DFT results

InGaZnO4 quenched into the amorphous state at 3 K ps⁻¹, Zn atom (neighbours O at 1.82, 1.91 and 1.98 Å; nearest metal Ga at 2.78 Å; 2.32 Å from the defect) at an O vacancy (charge +2; the missing O was bonded to 1 In, 1 Ga and 1 Zn; nearest metals Ga at 2.2 Å, In at 2.3 Å, Zn at 2.3 Å, Zn at 2.7 Å and Zn at 3.2 Å) | HSE06 on r²SCAN geometries (remark: such values missed their lab check; a learned potential made the glass) | ⁶⁷Zn quadrupolar coupling constant C_Q: 51.1 MHz | asymmetry parameter of the nuclear quadrupole interaction: 0.67